3C-SiC (F-43m) with Bi on 6.25% of the C sites (3.0×10²¹ cm⁻³) (periodic array of neutral dopants, at the undoped r2SCAN lattice, no spin-orbit coupling) was studied in TASK on r2SCAN geometries (remark: not checked against measurements), where its shift of the conduction band minimum on doping, referenced to the host atomic cores equals -0.311 eV, its CBM spectral weight equals 93 % and its percentage contribution of bismuth to the conduction band minimum (CBM) equals 5.9 %.